Calculated properties

Compound, Symmetry, Case, Theory, Remark, Result
tetragonal Sr₂NbO₄, No. 139, "indium replacing niobium (In_Nb), 1 in 5", DFT-HSE06, -, density of states within about 0.4 eV of the Fermi energy 0.241 states/eV per atom
rhombohedral MgLaSc₂Pd₄, No. 166, -, DFT-HSE06, -, density of states within about 0.4 eV of the Fermi energy 0.542 states/eV per atom
Hf2TaS5Te, P3m1, "neutral S vacancy (site 4 of 5), 36-atom cell", DFT-r2SCAN, -, density of states within about 0.4 eV of the Fermi energy 0.421 states/eV per atom
Ba3Sr3Ca, P63/m, "Na substituting for Ca, 25% Na", DFT-r2SCAN, -, density of states within about 0.4 eV of the Fermi energy 1.442 states/eV per atom
YMo2Si2C, P4/mmm, "neutral Y interstitial, 48-atom cell", DFT (LDA), -, density of states within about 0.4 eV of the Fermi energy 0.547 states/eV per atom
hexagonal WMo₂CrN₄, No. 187, "carbon replacing nitrogen (C_N) (next to 3 Mo and 3 W), 1 in 16", DFT-HSE06, "doubtful: the cells may differ in a second way, such as a distortion that only some of them made, so their differences needn't come from the stated change", density of states within about 0.4 eV of the Fermi energy 0.345 states/eV per atom
rhombohedral Pt₃Sn₄, No. 166, "neutral tin vacancy (V_Sn) (7-fold site), 28-atom cell", LAK, -, density of states within about 0.4 eV of the Fermi energy 0.315 states/eV per atom
hexagonal AuCu₆Sn₅, No. 187, "neutral tin interstitial (Snᵢ), 36-atom cell", DFT-PBEsol, -, density of states within about 0.4 eV of the Fermi energy 0.337 states/eV per atom
Hf4CuZn, P4/mcc, "neutral Zn-on-Hf antisite, 24-atom cell", BEEF-vdW, -, density of states within about 0.4 eV of the Fermi energy 1.015 states/eV per atom
tetragonal Nb₃Au₂, No. 139, "arsenic replacing gold (As_Au), 1 in 10", SCAN, -, density of states within about 0.4 eV of the Fermi energy 0.570 states/eV per atom
tetragonal BaInAuGe₂, No. 107, "bismuth replacing germanium (Bi_Ge), 1 in 10", DFT-HSE06, -, density of states within about 0.4 eV of the Fermi energy 0.305 states/eV per atom
rhombohedral Mg₂ScTi₃S₈, No. 166, "arsenic replacing sulfur (As_S) (next to 1 Mg and 3 Ti), 1 in 16", mBEEF, "doubtful: the average over energy may be far from the value at the Fermi level itself, and can even change the other way", density of states within about 0.4 eV of the Fermi energy 0.623 states/eV per atom
hexagonal La₂PtPdP₂, No. 187, -, SG4, -, density of states within about 0.4 eV of the Fermi energy 0.400 states/eV per atom
fcc Rh, -, "substitutional zirconium dopant (Zr_Rh), 1 in 27", rev-vdW-DF2, -, density of states within about 0.4 eV of the Fermi energy 1.346 states/eV per atom
Sr2Cu3Ga4Ge, P-4m2, -, BEEF-vdW, -, density of states within about 0.4 eV of the Fermi energy 0.399 states/eV per atom
triclinic W₂Mo₁₃, No. 2, -, DFT-PBEsol, -, density of states within about 0.4 eV of the Fermi energy 0.619 states/eV per atom; VRH shear modulus G 130.8 GPa; E_Hill 340.5 GPa; VRH Poisson's ratio 0.302; polycrystalline longitudinal elastic wave velocity vl 6.293 km s⁻¹; transverse elastic wave velocity in the polycrystal 3.353 km s⁻¹